DFT results

Pca2_1 ZrO2 (011) slab in vacuum (6 cation layers), polar along c, each face carrying 3 H2O per 38 Å² cell, with 1 H⁺ fewer on the positive face and 1 more on the negative face by r2SCAN on r2SCAN+rVV10 geometries (remark: not checked against measurements; some molecules are loosely bound and turn easily; sensitive to the arrangement of H) → vacuum level at the polarization's positive face minus that at its negative face -0.77 eV
a free-standing (101) film of 8 cation layers cut from polar orthorhombic (Pca21) Hf0.5Zr0.5O2, polar axis c, Hf and Zr in alternate planes, with 1 NH3 taken up on each face per 37 Å² cell by LDA on r2SCAN+rVV10 geometries (remark: not checked against measurements; it may have no barrier to the lower form; sensitive to the arrangement of H; only metastable) → vacuum level at the polarization's positive face minus that at its negative face -1.69 eV
wurtzite GaN (0001) slab model (space group P63mc, 6 cation layers, no substrate), 1 each of Cl⁻ and H⁺ adsorbed on the positive and negative surfaces, respectively, per 2×2 cell of 35 Å² by LDA on r2SCAN+rVV10 geometries (remark: not checked against measurements; unsure, as the film's gap is nearly or fully closed in r2SCAN+rVV10; without spin, though a triplet is lower in r2SCAN+rVV10; it may have no barrier to the lower form; sensitive to the arrangement of H; only metastable) → vacuum level at the polarization's positive face minus that at its negative face -0.79 eV
a free-standing (0001) film of 7 cation layers cut from wurtzite (P63mc) ZnO, 2×2 cell, with 2 × (OH⁻ added on the positive face and H⁺ added on the negative face) per 36 Å² cell by PBEsol on r2SCAN+rVV10 geometries (remark: not checked against measurements; sensitive to the arrangement of H) → vacuum level at the polarization's positive face minus that at its negative face -0.34 eV